We ran PBE+D3(BJ) on the Va_Pb^{0} defect (next to 3 Br and 3 I) in Pb2SnBr2I4 (P3m1) (simulation box of 36 atoms) and found that its M_tot per cell is 1.984 μ_B and its highest spin magnetic moment among all atomic sites is 0.204 μ_B.

We ran PBE on the Sc_i^{0} defect in SrSc2ZrO6 (Pmc2_1) (simulation box of 40 atoms) and found that its M_tot per cell is 1 μ_B and its highest spin magnetic moment among all atomic sites is 0.603 μ_B.

We ran PBEsol on the La_i^{0} defect in hexagonal La2O3 (P-3m1) (simulation box of 30 atoms) (remark: doubtful) and found that its M_tot per cell is 0.321 μ_B and its highest spin magnetic moment among all atomic sites is 0.073 μ_B.

When the N_O defect (site 1 of 3) in MgSc2GeO6 (P2_1/c) (site fraction 1/24) is calculated with r²SCAN+D3(BJ), the M_tot per cell is 1 μ_B and the highest spin magnetic moment among all atomic sites is 0.608 μ_B.